Computed values

## bare Mo(110) slab, reaction MoCl5 → MoCl4* + Cl* at a full inhibitor layer of (dimethylamino)trimethylsilane (bound by SiMe3(NMe2) → SiC5H14N* + ½ H2; 2.0 per nm²), less one molecule per cell,, 1.54 nm² cell
r2SCAN+rVV10 results
remark: not checked against measurements
reaction energy before product desorption, relative to the separated reactants: -7.40 eV

## bare Ru(0001) slab, reaction Ru(tmm)(CO)3 → Ru(tmm)(CO)2* + CO* (Ru(tmm)(CO)3 = tricarbonyl(trimethylenemethane)ruthenium) at a full inhibitor layer of trimethylamine (bound by NMe3 → C3H8N* + ½ H2; 3.2 per nm²), 1.57 nm² cell
optB88-vdW//r2SCAN+rVV10 results
remark: not checked against measurements; other bonds change too; the inhibitors move aside, over an unknown barrier
reaction energy before product desorption, relative to the separated reactants: -1.51 eV